gaseous NClBr2⁻, doublet, anion of: dibromochloroamine by ωB97X-D3(BJ) → N partial atomic charge (Hirshfeld) -0.16 e, Cl partial atomic charge (Hirshfeld) -0.09 e, lowest net atomic charge on Br from Hirshfeld population analysis -0.64 e, highest net charge on an individual bromine atom from Hirshfeld population analysis -0.10 e, Hirshfeld ρs(N) 0.58, Hirshfeld ρs(Cl) 0.08
reaction BH(OH)(g) + e⁻ → B(OH)⁺(g) + H⁻(g) + e⁻ by CCSD(T)//ωB97X-D3(BJ) (remark: not checked against measurements) → thermochemical threshold at 0 K 11.30 eV